{"compound": "cubic Mg₃NF₃", "space_group": "#221", "method": "GW (G0W0 from r2SCAN)", "calculated band-gap energy [eV]": 7.12}
{"compound": "rhombohedral Pd₂ZrLi₂As₂", "space_group": "#166", "method": "r2SCAN", "calculated band-gap energy [eV]": 0.00}
{"compound": "LiMgBN2", "space_group": "I-4m2", "method": "DD-r2SCANH", "calculated band-gap energy [eV]": 5.26}
{"compound": "orthorhombic GeSe₂", "space_group": "#43", "method": "HSE06", "calculated band-gap energy [eV]": 2.48, "experiment": "GeSe2 (amorphous): optical gap = 2.2 eV (optical absorption)"}
{"compound": "tetragonal Li₂ICl", "space_group": "#115", "method": "r2SCAN+rVV10", "calculated band-gap energy [eV]": 4.49}
{"compound": "orthorhombic LaYO3", "space_group": "Pnma", "method": "HSE06", "calculated band-gap energy [eV]": 6.31}
{"compound": "orthorhombic AlCoSb₂Se₆", "space_group": "#31", "method": "HSE06", "calculated band-gap energy [eV]": 1.25}
{"compound": "Ba3Mn4Rh2As6", "space_group": "I4/mmm", "method": "r2SCAN", "calculated band-gap energy [eV]": 0.00}
{"compound": "tetragonal PdHgRb₂Cl₆", "space_group": "#87", "method": "HSE06", "calculated band-gap energy [eV]": 2.30}
{"compound": "Ra5SnSbI3", "space_group": "Cm", "method": "HSE06", "calculated band-gap energy [eV]": 0.45}
{"compound": "rhombohedral Cs₃PS₃", "space_group": "#160", "method": "r2SCAN+rVV10", "calculated band-gap energy [eV]": 2.72}
{"compound": "2H-CuAlO2", "space_group": "P63/mmc", "method": "r2SCANh", "calculated band-gap energy [eV]": 3.18}